Computed values

Formula  Symmetry  Case  Theory  Result
Ru4IrNiAl6  P4mm  -  PBEsol  enthalpy of formation -0.7 eV per atom
Ruddlesden-Popper Sr2SnO4  I4/mmm  under an applied pressure of 3 GPa  TASK  orientationally averaged effective hole mass (harmonic average) 1.457 m_0; median energy of optical transitions 11.30 eV
Au2CdTe2  P21/m  -  LDA  average DOS within approximately ±0.2 eV of the Fermi level 0.394 states/eV per atom
Mn2C  Pnnm  -  r2SCAN+SOC  average DOS within approximately ±0.2 eV of the Fermi level 0.521 states/eV per atom; largest single-site spin moment (m_max) 2.399 Bohr magnetons; maximum on-site orbital magnetic moment (absolute value) 0.013 Bohr magnetons
FrNa2LiCu2P2  C2/m  -  HSE06  calculated direct band gap 1.363 eV; median energy of optical transitions 3.758 eV
PtZn7Cd  Fmm2  -  r²SCAN  V/N 15 Å³/atom
CsICl6  R-3  -4.5% biaxial strain in the (0001) plane  PBEsol+D3(BJ)  median energy of optical transitions 4.438 eV; elastic strain energy 16.62 meV per atom; average in-plane stress (tensile positive) -2.347 GPa; orientationally averaged effective hole mass (harmonic average) 1.289 m_0
PbRu2S6  P-31m  under an applied pressure of 2 GPa  HISS  V/N 18 Å³/atom